When monoclinic Li2In4Bi2Se3S in C2 is calculated with hybrid DFT (HSE06), the mixing enthalpy with respect to I-4m2 LiIn2BiSe2 and I-4m2 LiIn2BiS2 is 0.143 meV/atom.